* bare GaN(10-10), O atom (bonded to C, and to Ga of the surface) of intact adsorbed Mo(CO)6, coverage 1.01 per nm²: PBEsol ΔSCF on r2SCAN+rVV10 geometries (remark: not checked against measurements) ΔE_B(O 1s) vs. O bonded to C in gas-phase molybdenum hexacarbonyl -2.82 eV
* layer of SiO2 on top of Si3N4, O atom (bonded to 3 Si at 1.74 to 1.96 Å; 4.2 Å from the defect's centre; 1.8 Å into the amorphous SiO2 from the interface) at an O vacancy (charge +2; 5.1 Å into the amorphous SiO2 from the interface) in a stack: HSE06 ΔSCF (remark: atoms' shifts narrowly missed their lab check; one small model of the interface) ΔE_B(O 1s) relative to the same atom in the defect-free system 2.88 eV
* amorphous In-Ga-Zn oxide (In:Ga:Zn = 2:3:1), hydroxyl's O at interstitial H (charge +1): r2SCAN ΔSCF (remark: a learned potential made the glass; without the cell's charged background, about 0.2 eV higher per unit of positive charge; some sites aren't minima in HSE06; some sites include a lasting rearrangement of the glass) O 1s XPS binding-energy shift from the element's mean in the defect-free film (34-site average) 1.38 eV, E_b(O 1s, lowest of 34 sites) − E_b(O 1s, defect-free film mean) 0.88 eV, O 1s core-level binding energy shift relative to the O average in the defect-free film (maximum over 34 sites) 2.17 eV, average O 1s chemical shift for oxygen bonded to 2 Ga (4 sites, relative to the mean oxygen binding energy in the defect-free film) 1.65 eV, O 1s XPS binding energy shift from the oxygen average of the defect-free film, mean of the 3 sites coordinated to 2 In and 1 Zn 1.22 eV, average O 1s chemical shift for oxygen bonded to 3 In (6 sites, relative to the mean oxygen binding energy in the defect-free film) 1.32 eV
* ZrSiO4 [I41/amd], La on Zr's site next to interstitial H, charge 0, atom: O with 1 H at 0.99 Å, 1 Si at 1.70 Å, 1 Zr at 2.37 Å and 1 La at 2.59 Å, 1.0 Å from the defect: r2SCAN ΔSCF (remark: such values missed their lab check) O 1s binding energy shift with respect to the pristine bulk 2.37 eV, initial-state contribution to the O 1s core-level shift relative to the perfect crystal 1.77 eV, core-hole screening component of the oxygen 1s XPS chemical shift vs. the defect-free crystal 0.60 eV
* amorphous oxide with a metal composition of In:Ga:Zn = 10:1:1, O atom (of a hydroxyl; neighbours In at 2.14 Å (which has 6 O), In at 2.25 Å (6 O), In at 2.30 Å (6 O); H at 0.989 Å; 0.99 Å from the defect) at interstitial H (charge +1; as a hydroxyl; nearest metals In at 2.4 Å, In at 2.6 Å, In at 2.7 Å, In at 2.8 Å and In at 3.1 Å): HSE06 ΔSCF on r2SCAN geometries (remark: a learned potential made the glass; without the cell's charged background, about 0.2 eV higher per unit of positive charge) O 1s BE shift vs. mean O BE of the defect-free film 1.92 eV
* (101) surface of α-cristobalite SiO2 with a single-silanol density of 4.9 nm⁻², O atom (in C3H9O4Si; bonded to C and Si; accepting an H bond from O) of the adsorbed product of the step O-SiMe2(OMe)* + O3 → O-SiMe(OMe)(OOOMe)* (earlier: SiMe2(OMe)2 binds at O-H and loses OMe as MeOH), coverage 0.61 per nm²: PBEsol ΔSCF on r2SCAN+rVV10 geometries (remark: not checked against measurements; the product may have lower forms) core-level O 1s binding-energy shift (relative to O bonded to C and Si in gaseous SiMe2(OMe)2) 0.81 eV
* amorphous HfO2 on amorphous In3GaZn2O8, O atom (bonded to 3 Hf at 2.06 to 2.18 Å; 2.5 Å from the defect's centre; 0.8 Å into the amorphous HfO2 from the interface) at N on O's site with added H (charge 0; 0.9 Å into the amorphous In3GaZn2O8 from the interface) in a stack: HSE06 ΔSCF (remark: atoms' shifts narrowly missed their lab check; one small model of the interface) ΔE_B(O 1s) relative to the same atom in the defect-free system -0.03 eV
* amorphous oxide with a metal composition of In:Ga:Zn = 3:1:1, O atom (neighbours Zn at 1.84 Å (which has 3 O), Zn at 1.89 Å (4 O), In at 2.07 Å (5 O); 2.65 Å from the defect) at an O vacancy (charge 0; the missing O was bonded to 3 In and 1 Zn; nearest metals In at 1.8 Å, In at 2.1 Å, Zn at 2.4 Å, In at 2.4 Å and Ga at 2.9 Å): HSE06 ΔSCF on r2SCAN geometries (remark: not checked against measurements; a learned potential made the glass) O 1s BE shift vs. mean O BE of the defect-free film 0.51 eV